Relaxed structures from a DFT study of MoF4 adsorbed on Si-terminated Mo3Si(110) precovered with 17.7 Si per nm²

They can include metastable forms and reference structures, such as a clean host or a free molecule. Learned potentials proposed many of the starting structures, and made any amorphous part.

A slab (F4Mo49Si48, net moment 1 μB), relaxed in rev-vdW-DF2 with the first 32 atoms held:
101
Lattice="11.9807 0 0 -3.9936 11.2955 0 0 0 25" pbc="T T F"
Si 5.99 0 6
Si 9.984 1.412 6
Si 1.997 2.824 6
Si 5.99 4.236 6
Si -1.997 5.648 6
Si 1.997 7.06 6
Si 5.99 8.472 6
Si -1.997 9.884 6
Mo 0.499 0.706 6.865
Mo 3.494 0.706 6.865
Mo -0.499 3.53 6.865
Mo 8.486 3.53 6.865
Mo 4.493 6.354 6.865
Mo 7.488 6.354 6.865
Mo 0.499 9.178 6.865
Mo 3.494 9.178 6.865
Mo 7.987 0.706 7.729
Mo 5.99 2.118 7.729
Mo 3.994 3.53 7.729
Mo 1.997 4.942 7.729
Mo 0 6.354 7.729
Mo -1.997 7.766 7.729
Mo 7.987 9.178 7.729
Mo 5.99 10.589 7.729
Mo 1.498 2.118 8.594
Mo 10.483 2.118 8.594
Mo 6.489 4.942 8.594
Mo 9.485 4.942 8.594
Mo 2.496 7.766 8.594
Mo 5.491 7.766 8.594
Mo -1.498 10.589 8.594
Mo 1.498 10.589 8.594
Si -0.004 4.236 9.441
Si 7.978 7.041 9.439
Si 0.002 0.003 9.454
Si 3.975 1.388 9.461
Si 7.995 2.827 9.459
Si 3.999 5.66 9.457
Si 0.01 8.481 9.462
Si 3.97 9.855 9.463
Mo 9.44 0.664 10.296
Mo 6.535 0.755 10.308
Mo 5.47 3.468 10.286
Mo 2.523 3.584 10.301
Mo 1.459 6.29 10.303
Mo -1.445 6.409 10.316
Mo -2.53 9.141 10.287
Mo 6.513 9.211 10.301
Mo -0.022 2.131 11.097
Mo 9.992 3.538 11.14
Mo 7.989 4.925 11.124
Mo 1.952 0.674 11.199
Mo 5.992 6.333 11.179
Mo 3.994 7.73 11.217
Mo 1.973 9.158 11.213
Mo -0.027 10.564 11.189
Mo 4.406 1.982 12.103
Mo 8.407 7.659 12.051
Mo 4.436 10.473 12.1
Mo 3.611 4.987 12.246
Mo -0.5 7.824 12.235
Mo 7.511 10.73 12.192
Mo 7.556 2.181 12.312
Mo 0.501 4.837 12.272
Si 6.086 0.055 12.712
Si 9.937 1.331 12.705
Si 2.029 2.869 12.664
Si 5.923 4.117 12.685
Si -1.934 5.686 12.671
Si 1.851 7.005 12.656
Si -2.14 9.714 12.75
Si 6.132 8.571 12.751
Si 7.204 6.003 13.52
Si 3.24 0.4 13.61
Si 4.78 6.708 13.629
Si 3.301 8.873 13.607
Si 0.607 9.682 13.59
Si 0.631 1.15 13.662
Si -0.638 3.14 13.746
Si 9.048 3.675 13.666
Si 3.827 3.314 14.302
Si 2.3 5.34 14.312
Si 8.04 0.517 14.364
Si 5.743 1.931 14.385
Si 5.974 10.445 14.382
Si 8.231 7.785 14.744
Si -3.521 10.191 14.69
Si -1.605 6.666 14.784
Si 7.052 3.96 14.928
Si 0.144 4.845 15.233
Si 1.86 7.664 15.172
Si 5.84 8.115 15.335
Si -0.332 8.54 15.397
Si 1.937 11.059 15.367
Si 1.773 2.844 15.565
Si 2.068 0.442 15.707
F 4.127 5.409 16.749
Mo 2.217 5.678 16.737
F 2.642 7.814 16.734
F 2.193 3.537 17.134
F 0.848 6.093 18.01

A slab (F4Mo49Si48), relaxed in rev-vdW-DF2 with the first 32 atoms held:
101
Lattice="11.9807 0 0 -3.9936 11.2955 0 0 0 25" pbc="T T F"
Si 5.99 0 6
Si 9.984 1.412 6
Si 1.997 2.824 6
Si 5.99 4.236 6
Si -1.997 5.648 6
Si 1.997 7.06 6
Si 5.99 8.472 6
Si -1.997 9.884 6
Mo 0.499 0.706 6.865
Mo 3.494 0.706 6.865
Mo -0.499 3.53 6.865
Mo 8.486 3.53 6.865
Mo 4.493 6.354 6.865
Mo 7.488 6.354 6.865
Mo 0.499 9.178 6.865
Mo 3.494 9.178 6.865
Mo 7.987 0.706 7.729
Mo 5.99 2.118 7.729
Mo 3.994 3.53 7.729
Mo 1.997 4.942 7.729
Mo 0 6.354 7.729
Mo -1.997 7.766 7.729
Mo 7.987 9.178 7.729
Mo 5.99 10.589 7.729
Mo 1.498 2.118 8.594
Mo 10.483 2.118 8.594
Mo 6.489 4.942 8.594
Mo 9.485 4.942 8.594
Mo 2.496 7.766 8.594
Mo 5.491 7.766 8.594
Mo -1.498 10.589 8.594
Mo 1.498 10.589 8.594
Si -0.003 4.227 9.436
Si 0.014 0.019 9.465
Si 3.978 1.388 9.466
Si 7.987 2.834 9.464
Si 4.01 5.656 9.472
Si 7.968 7.041 9.462
Si 0.004 8.483 9.458
Si 3.973 9.848 9.465
Mo 9.441 0.665 10.285
Mo 6.537 0.754 10.298
Mo 5.474 3.471 10.292
Mo 2.547 3.571 10.294
Mo 1.484 6.313 10.294
Mo -1.472 6.419 10.303
Mo -2.561 9.127 10.286
Mo 6.534 9.232 10.271
Mo 9.968 3.54 11.123
Mo 1.969 0.69 11.214
Mo -0.022 2.125 11.165
Mo 7.98 4.94 11.173
Mo 5.995 6.334 11.199
Mo 3.966 7.699 11.242
Mo 1.975 9.116 11.201
Mo -0.003 10.569 11.182
Mo 4.415 1.998 12.124
Mo 0.435 4.834 12.065
Mo 4.422 10.486 12.101
Mo 8.401 7.731 12.219
Mo -0.431 7.772 12.175
Mo 7.545 2.185 12.33
Mo 3.572 4.986 12.257
Mo 7.528 10.714 12.272
Si 6.053 8.61 12.61
Si -1.978 9.714 12.627
Si 6.075 0.088 12.703
Si 9.914 1.315 12.694
Si 2.015 2.943 12.685
Si 5.889 4.107 12.709
Si -1.983 5.741 12.667
Si 1.857 6.834 12.835
Si 3.303 8.86 13.543
Si 0.764 9.579 13.496
Si 3.256 0.386 13.564
Si 0.713 1.071 13.647
Si -0.647 3.139 13.588
Si 7.196 5.97 13.581
Si 4.814 6.695 13.637
Si 9.057 3.66 13.661
Si 5.945 10.486 14.338
Si 7.996 0.52 14.378
Si 5.708 1.98 14.434
Si 3.691 3.215 14.437
Si 8.53 9.666 14.45
Si 0.668 4.761 14.725
Si 2.942 5.48 14.825
Si -1.213 6.248 14.815
Si 7.093 3.937 14.98
Si 8.322 7.397 15.142
Si 6.048 8.195 15.129
Si -0.238 8.319 15.179
Si 2.104 7.733 15.294
Si 1.895 11.058 15.35
Si 1.497 2.505 15.454
Si -1.41 10.506 15.57
F 5.148 8.095 16.563
F 5.081 5.479 16.886
Mo 3.513 6.557 17.017
F 2.404 5.252 17.809
F 2.904 8.035 18.025

A slab (F4Mo49Si48, net moment 1.5 μB), relaxed in rev-vdW-DF2 with the first 32 atoms held:
101
Lattice="11.9807 0 0 -3.9936 11.2955 0 0 0 25" pbc="T T F"
Si 5.99 0 6
Si 9.984 1.412 6
Si 1.997 2.824 6
Si 5.99 4.236 6
Si -1.997 5.648 6
Si 1.997 7.06 6
Si 5.99 8.472 6
Si -1.997 9.884 6
Mo 0.499 0.706 6.865
Mo 3.494 0.706 6.865
Mo -0.499 3.53 6.865
Mo 8.486 3.53 6.865
Mo 4.493 6.354 6.865
Mo 7.488 6.354 6.865
Mo 0.499 9.178 6.865
Mo 3.494 9.178 6.865
Mo 7.987 0.706 7.729
Mo 5.99 2.118 7.729
Mo 3.994 3.53 7.729
Mo 1.997 4.942 7.729
Mo 0 6.354 7.729
Mo -1.997 7.766 7.729
Mo 7.987 9.178 7.729
Mo 5.99 10.589 7.729
Mo 1.498 2.118 8.594
Mo 10.483 2.118 8.594
Mo 6.489 4.942 8.594
Mo 9.485 4.942 8.594
Mo 2.496 7.766 8.594
Mo 5.491 7.766 8.594
Mo -1.498 10.589 8.594
Mo 1.498 10.589 8.594
Si -0.002 4.224 9.434
Si 0.013 0.019 9.464
Si 3.978 1.39 9.468
Si 7.983 2.834 9.461
Si 4.009 5.65 9.468
Si 7.968 7.039 9.464
Si 0.004 8.481 9.456
Si 3.971 9.852 9.464
Mo 9.438 0.667 10.284
Mo 6.531 0.759 10.304
Mo 5.473 3.467 10.3
Mo 2.551 3.566 10.305
Mo 1.484 6.308 10.29
Mo -1.477 6.415 10.3
Mo -2.56 9.127 10.285
Mo 6.536 9.233 10.272
Mo 9.961 3.529 11.118
Mo 1.963 0.691 11.219
Mo -0.02 2.123 11.164
Mo 7.975 4.929 11.181
Mo 5.995 6.328 11.198
Mo 3.977 7.702 11.216
Mo 1.972 9.118 11.194
Mo -0.007 10.573 11.179
Mo 0.424 4.817 12.048
Mo 4.414 1.99 12.148
Mo 4.425 10.486 12.098
Mo 8.399 7.73 12.216
Mo -0.444 7.766 12.182
Mo 3.575 4.996 12.252
Mo 7.531 10.72 12.272
Mo 7.543 2.172 12.369
Si 6.055 8.609 12.608
Si -1.982 9.716 12.632
Si 6.091 0.068 12.703
Si 9.919 1.321 12.69
Si 2.025 2.952 12.707
Si 5.878 4.099 12.719
Si -1.987 5.739 12.67
Si 1.83 6.849 12.795
Si 3.318 8.817 13.502
Si 0.735 9.564 13.466
Si 3.242 0.384 13.57
Si -0.661 3.154 13.589
Si 7.234 5.936 13.586
Si 4.859 6.697 13.641
Si 0.708 1.095 13.66
Si 9.044 3.688 13.669
Si 5.941 10.481 14.329
Si 8.028 0.552 14.392
Si 8.503 9.667 14.444
Si 5.579 1.998 14.459
Si 3.657 3.424 14.456
Si 0.668 4.782 14.717
Si 2.814 5.809 14.797
Si -1.166 6.295 14.794
Si 7.073 3.892 14.992
Si 8.368 7.386 15.111
Si 6.1 8.208 15.143
Si -0.229 8.373 15.212
Si 1.951 11.026 15.287
Si 1.513 2.56 15.459
Si 2.178 8.48 15.565
Si -1.46 10.511 15.558
F 5.239 8.178 16.611
F 4.943 5.623 16.945
Mo 3.476 6.829 17.074
F 2.101 5.735 17.768
F 3.07 8.143 18.389

A slab (F4Mo49Si48, net moment 0.9 μB), relaxed in rev-vdW-DF2 with the first 32 atoms held:
101
Lattice="11.9807 0 0 -3.9936 11.2955 0 0 0 25" pbc="T T F"
Si 5.99 0 6
Si 9.984 1.412 6
Si 1.997 2.824 6
Si 5.99 4.236 6
Si -1.997 5.648 6
Si 1.997 7.06 6
Si 5.99 8.472 6
Si -1.997 9.884 6
Mo 0.499 0.706 6.865
Mo 3.494 0.706 6.865
Mo -0.499 3.53 6.865
Mo 8.486 3.53 6.865
Mo 4.493 6.354 6.865
Mo 7.488 6.354 6.865
Mo 0.499 9.178 6.865
Mo 3.494 9.178 6.865
Mo 7.987 0.706 7.729
Mo 5.99 2.118 7.729
Mo 3.994 3.53 7.729
Mo 1.997 4.942 7.729
Mo 0 6.354 7.729
Mo -1.997 7.766 7.729
Mo 7.987 9.178 7.729
Mo 5.99 10.589 7.729
Mo 1.498 2.118 8.594
Mo 10.483 2.118 8.594
Mo 6.489 4.942 8.594
Mo 9.485 4.942 8.594
Mo 2.496 7.766 8.594
Mo 5.491 7.766 8.594
Mo -1.498 10.589 8.594
Mo 1.498 10.589 8.594
Si 0 8.474 9.432
Si -0.004 0.017 9.467
Si 3.975 1.396 9.46
Si 7.995 2.843 9.475
Si 0.005 4.223 9.451
Si 4.009 5.649 9.471
Si 7.969 7.042 9.459
Si 3.989 9.868 9.457
Mo 9.428 0.688 10.313
Mo 6.533 0.773 10.305
Mo 5.47 3.46 10.287
Mo 2.541 3.565 10.322
Mo 1.489 6.28 10.29
Mo -1.465 6.403 10.284
Mo -2.565 9.137 10.279
Mo 6.507 9.225 10.314
Mo 10.006 3.545 11.145
Mo 1.982 9.143 11.121
Mo -0.018 10.566 11.131
Mo 1.964 0.685 11.205
Mo -0.005 2.133 11.176
Mo 8.005 4.939 11.192
Mo 6.004 6.349 11.188
Mo 3.992 7.728 11.21
Mo -0.468 7.82 12.092
Mo 4.408 10.477 12.141
Mo 4.401 1.997 12.187
Mo 0.499 4.871 12.189
Mo 8.422 7.74 12.164
Mo 7.514 10.697 12.224
Mo 3.568 5.006 12.277
Mo 7.538 2.188 12.377
Si 6.053 0.023 12.65
Si 5.876 4.124 12.648
Si 2.032 2.906 12.747
Si -1.928 5.76 12.665
Si 1.854 7.029 12.675
Si -1.999 9.741 12.655
Si 9.911 1.299 12.751
Si 6.051 8.567 12.752
Si 7.173 6.024 13.546
Si 0.74 9.54 13.452
Si 3.27 0.358 13.579
Si -0.661 3.126 13.605
Si 9.049 3.723 13.642
Si 4.8 6.666 13.641
Si 3.225 8.917 13.572
Si 0.671 1.062 13.653
Si 8.019 0.497 14.4
Si 5.647 1.754 14.376
Si 3.817 3.455 14.422
Si 5.969 10.439 14.395
Si 2.326 5.565 14.506
Si 8.429 9.698 14.469
Si 6.995 3.897 14.745
Si -1.455 6.454 14.84
Si 0.262 4.656 15.115
Si 8.223 7.44 15.094
Si -0.123 8.324 15.213
Si 1.639 2.498 15.376
Si 5.753 8.098 15.369
Si 2.316 7.851 15.518
Si -1.419 10.446 15.526
Si 2.167 11.235 15.888
Mo 5.465 3.164 16.586
F 4.681 4.91 16.817
F 6.466 1.155 17.122
F 3.991 2.061 17.125
F 6.798 3.753 17.79

A slab (Mo48Si48), relaxed in rev-vdW-DF2 with the first 32 atoms held:
96
Lattice="11.9807 0 0 -3.9936 11.2955 0 0 0 25" pbc="T T F"
Si 5.99 0 6
Si 9.984 1.412 6
Si 1.997 2.824 6
Si 5.99 4.236 6
Si -1.997 5.648 6
Si 1.997 7.06 6
Si 5.99 8.472 6
Si -1.997 9.884 6
Mo 0.499 0.706 6.865
Mo 3.494 0.706 6.865
Mo -0.499 3.53 6.865
Mo 8.486 3.53 6.865
Mo 4.493 6.354 6.865
Mo 7.488 6.354 6.865
Mo 0.499 9.178 6.865
Mo 3.494 9.178 6.865
Mo 7.987 0.706 7.729
Mo 5.99 2.118 7.729
Mo 3.994 3.53 7.729
Mo 1.997 4.942 7.729
Mo 0 6.354 7.729
Mo -1.997 7.766 7.729
Mo 7.987 9.178 7.729
Mo 5.99 10.589 7.729
Mo 1.498 2.118 8.594
Mo 10.483 2.118 8.594
Mo 6.489 4.942 8.594
Mo 9.485 4.942 8.594
Mo 2.496 7.766 8.594
Mo 5.491 7.766 8.594
Mo -1.498 10.589 8.594
Mo 1.498 10.589 8.594
Si -0.005 4.231 9.419
Si 0.005 0.007 9.459
Si 3.985 1.387 9.461
Si 7.982 2.83 9.462
Si 4.004 5.654 9.468
Si 7.971 7.043 9.461
Si 0.01 8.478 9.461
Si 3.973 9.852 9.469
Mo 9.435 0.665 10.294
Mo 6.534 0.753 10.305
Mo 5.474 3.473 10.294
Mo 2.537 3.57 10.29
Mo 1.485 6.322 10.299
Mo -1.466 6.416 10.303
Mo -2.54 9.132 10.29
Mo 6.521 9.216 10.3
Mo -0.016 2.126 11.15
Mo 9.965 3.534 11.104
Mo 1.967 0.692 11.194
Mo 7.978 4.938 11.17
Mo 5.986 6.334 11.19
Mo 3.98 7.716 11.223
Mo 1.978 9.127 11.206
Mo -0.019 10.56 11.183
Mo 0.41 4.813 12.025
Mo 4.411 1.982 12.104
Mo 4.435 10.481 12.107
Mo 3.556 4.985 12.214
Mo 8.407 7.735 12.167
Mo -0.443 7.778 12.21
Mo 7.524 10.713 12.206
Mo 7.562 2.19 12.339
Si 6.093 0.093 12.71
Si 9.941 1.329 12.698
Si 2.025 2.946 12.694
Si 5.862 4.107 12.708
Si -1.995 5.745 12.665
Si 6.054 8.568 12.731
Si -1.99 9.718 12.698
Si 1.85 6.816 12.828
Si 0.852 9.507 13.509
Si 3.315 0.337 13.565
Si 0.743 1.053 13.621
Si -0.642 3.157 13.601
Si 7.168 6.004 13.584
Si 3.331 8.815 13.579
Si 9.055 3.708 13.655
Si 4.799 6.67 13.662
Si 5.925 10.486 14.339
Si 8.047 0.61 14.375
Si 5.452 2.044 14.441
Si 8.29 9.578 14.393
Si 3.585 3.537 14.498
Si 0.684 4.882 14.627
Si -1.201 6.374 14.789
Si 7.046 3.872 14.916
Si 2.908 5.879 14.952
Si 8.309 7.353 15.129
Si -0.302 8.453 15.213
Si 5.823 8.211 15.33
Si 1.964 11.126 15.253
Si 1.418 2.612 15.416
Si -1.671 10.483 15.434
Si 2.165 8.671 15.716
